DFT results

## hydroxylated monoclinic HfO2(-111) surface (2.3 terminal OH/nm², 2.3 bridging OH/nm²), surface Hf atom (bonded to 7 O; 1.8 Å below the adsorbate-free surface's top heavy atom) beside reacted HCOOH (split into CHO2 (on Hf) and H (on O)), coverage 0.76 per nm²
PBEsol ΔSCF on r2SCAN+rVV10 geometries results
remark: its lab check passed, but had no case like this; other products may be lower; less sure for a transition metal in a compound
core-level Hf 4f7/2 binding-energy shift (relative to the substrate's own line): 0.18 eV

## silanol-terminated SiO2 (α-cristobalite, (101) face) with 4.9 single ≡Si–OH sites per nm², Hf atom (in HHfI2O; bonded to O and 2 I, and to 2 O of the surface) of the adsorbed product of the step O-HfI3* + H2O → O-HfI2(OH)* + HI (earlier: HfI4 binds at O-H and loses I as HI), coverage 0.61 per nm²
HSE06 ΔSCF on r2SCAN+rVV10 geometries results
remark: not checked against measurements; the product may have lower forms; less sure for a transition metal in a compound
core-level Hf 4f7/2 binding-energy shift (relative to Hf bonded to 4 I in gaseous HfI4): -0.37 eV

## β-Si3N4(0001) with 6.0 F and 6.0 NH per nm², Hf atom (in C4H12HfO4; bonded to 4 O, and to F of the surface) of reacted Hf(OMe)4 (turned into C4H12FHfO4 (with F from the slab, on Si)), coverage 0.67 per nm²
PBEsol ΔSCF on r2SCAN+rVV10 geometries results
remark: not checked against measurements; other products may be lower; less sure for a transition metal in a compound
core-level Hf 4f7/2 binding-energy shift (relative to Hf bonded to 4 O in gaseous Hf(OMe)4): -0.15 eV